First-principles data

## (001) Pt3AgCu8 surface in C2/m, monoclinic, thickness t = 6.4 Å
r²SCAN results
remark: doubtful: the cells may differ in a second way, such as a distortion that only some of them made, so their differences needn't come from the stated change
surface energy: 1.67 J/m²

## Mg2WRh3 in P4/mmm, tetragonal, Zn_{Mg} defect, site fraction 1/8
vdW-DF3-opt1 results
density of states within about 0.4 eV of the Fermi level: 0.617 states/eV per atom

## TiRhP in F-43m, cubic
PET-OMAD-S (machine-learned potential) results
shear modulus (Hill average): 65.02 GPa
Young's modulus (Hill average): 175.1 GPa
elastic constant C11: 244.8 GPa
elastic constant C12: 162.1 GPa
elastic constant C44: 88.06 GPa
Poisson's ratio (Hill average): 0.346

## (110) BeZnS2 surface in Pmn21, orthorhombic, thickness t = 9.7 Å
GGA-PBEsol results
surface energy: 1.16 J/m²

## RuIrCu2Al8 in C222, neutral Cu-on-Al antisite (next to 11 Al, 2 Cu and 2 Ru), 36-atom cell, from the pure elements
r2SCAN+SOC results
remark: doubtful: it includes the strain energy of another functional's geometry
formation energy: 1.01 eV

## In2AlAsSb2 in Pm, monoclinic, Va_{In}⁰ defect (site 1 of 4), 24-site supercell, all Δμ = 0 relative to the elemental phases
r²SCAN results
remark: doubtful
formation energy: 2.38 eV

## MgRu2Al3 in P4/mmm
r2SCAN+D3(BJ)-ATM+SOC results
volume: 14.6 Å³ per atom

## rock-salt ZrN in Fm-3m, Ru substituting for Zr, 12.5% Ru
HSE results
density of states within about 0.4 eV of the Fermi level: 0.251 states/eV per atom

## YbNiC2 in Amm2, orthorhombic
GGA-PBEsol results
remark: doubtful
density of states within about 0.2 eV of the Fermi level: 2.635 states/eV per atom

## PbSe2 in I4/mcm, Be substituting for Pb, 1 in 8
GGA-PBEsol results
mean distance from the doped site to its 8 nearest neighbours: 2.895 Å
change in volume per atom: -2.090 %

## CaZn2Al2 in Cmme, orthorhombic, Si_{Al} defect (5-fold site), site fraction 1/12
r²SCAN results
lattice constant a: 5.883 Å
lattice constant b: 5.895 Å
lattice constant c: 10.99 Å
mean distance from the doped site to its 5 nearest neighbours: 2.484 Å
change in volume per atom: -0.851 %

## ZnCdHgS3 in Cc
GGA-PBEsol results
remark: doubtful
static dielectric constant: 12.1

## wurtz-stannite Cu2CdSiS4, Fe_{Si} defect, site fraction 1/4
revPBE0 results
remark: doubtful: the run may have ended in a false, metastable or unconverged electronic or spin state
theoretical widest gap near the Fermi level: 1.671 eV
theoretical gap between filled and empty levels: 0.000 eV
measured: undoped Cu2CdSiS4 (orthorhombic, Pmn21): band gap 2.45 eV

## Ca2ZnN2 in I4/mmm
GGA-PBEsol results
remark: doubtful
static dielectric constant: 15.5

## BaMg2AuZn in I4mm, tetragonal, Va_{Ba}⁰ defect, 25 atoms/cell
HSE results
density of states within about 0.4 eV of the Fermi level: 0.549 states/eV per atom

## NbAu2Ag in Cm, monoclinic
r²SCAN results
lattice constant a: 5.077 Å
lattice constant b: 2.931 Å
lattice constant c: 9.596 Å

## ZrS3 in P21/m, Cu substituting for S (site 1 of 3), 1 in 24
r2SCAN+D3(BJ) results
remark: doubtful
net spin moment of the cell: 0.333 μB
largest spin moment on one atom: 0.032 μB

## Ca3YHf2As6 in C2/m, monoclinic
GGA-PBEsol results
theoretical band gap: 0.00 eV

## Zr4GaSnN2 in P-6m2, neutral Zr-on-Ga antisite, 32-atom cell
optB88-vdW results
density of states within about 0.4 eV of the Fermi level: 0.469 states/eV per atom

## MgYAu2 in Fm-3m, Cd substituting for Mg, 1 in 8
r²SCAN results
substitution energy: 0.32 eV

## (101) TaNb4Mn5 surface in P4/mmm, tetragonal, thickness t = 11.9 Å
N12 results
density of states within about 0.2 eV of the Fermi level: 0.734 states/eV per atom

## YScAl2N4 in C2/m, neutral Y-on-Sc antisite, 32-atom cell
vdW-DF-cx results
theoretical widest gap near the Fermi level: 0.713 eV
theoretical gap between filled and empty levels: 0.713 eV

## gallium selenide (GaSe) in P-6m2, hexagonal, Ir_{Se} defect (site 2 of 2), x_Ir = 25%
r2SCAN+SOC results
remark: doubtful
net spin moment of the cell: 0.485 μB
largest spin moment on one atom: 0.427 μB
largest orbital moment on one atom, in size: 0.126 μB

## VCo2Si3 in R3m, Ir substituting for Co (next to 5 Si and 3 V), 1 in 8
r²SCAN results
lattice constant a: 3.797 Å
lattice constant c: 19.00 Å
mean distance from the doped site to its 8 nearest neighbours: 2.433 Å
change in volume per atom: 2.572 %